AgZr₂F₁₁ (space group Ibam) by HSE06 -> calculated band gap Eg 2.81 eV
Mn₂Pt₉Sb (space group P4/mmm) by r2SCAN -> calculated band gap Eg 0.00 eV
Na₃NbO₄ (space group P2/c) by HSE06 -> calculated band gap Eg 5.56 eV
Bi2Ga2Al2O9 (space group Pbam) by HSE06 -> calculated band gap Eg 4.33 eV